Simulation summary

[DFT-r2SCAN] BaZn4 [I4/mmm]: enthalpy of formation = -0.19 eV/atom